First-principles data

1. In0.875Rh0.125N (P63mc), random alloy: r2SCAN atomic volume 15 Å³ per atom
2. SrGa0.4Al3.6O7 (C2/c), random-alloy phase: r2SCAN atomic volume 13 Å³ per atom
3. Sc0.75V0.25N (Fm-3m), random alloy: r2SCAN atomic volume 11 Å³ per atom
4. InN2Zr3 (P63/mmc): r2SCAN atomic volume 16 Å³ per atom
5. Ir0.5Ni0.5Ge (Pnma), random alloy: r2SCAN atomic volume 15 Å³ per atom
6. HfO4Zr (P-4m2): r2SCAN atomic volume 11 Å³ per atom
7. Hf0.233Sm0.767N (Fm-3m), random-alloy phase: r2SCAN atomic volume 15 Å³ per atom
8. PtSe4Ti (P2/m): r²SCAN+rVV10 atomic volume 22 Å³ per atom
9. (In0.75Dy0.25)2O3 (Ia-3), random-alloy phase: r2SCAN atomic volume 14 Å³ per atom
10. MnPZr (Pnma): r2SCAN atomic volume 15 Å³ per atom
11. O7PdS2 (P21/c): r2SCAN atomic volume 13 Å³ per atom
12. CuEuOSe (P4/nmm): r2SCAN atomic volume 18 Å³ per atom
13. Cu0.5Ag0.5AlS2 (I-42d), random-alloy phase: r2SCAN atomic volume 20 Å³ per atom
14. Pb5Sb2S8 (P-3m1): r²SCAN+rVV10 atomic volume 26 Å³ per atom
15. Sn0.952Pt0.048Se2 (P-3m1), random alloy: r²SCAN+rVV10 atomic volume 26 Å³ per atom
16. Cu0.733Pd0.267RhO2 (R-3m), random-alloy phase: r2SCAN atomic volume 12 Å³ per atom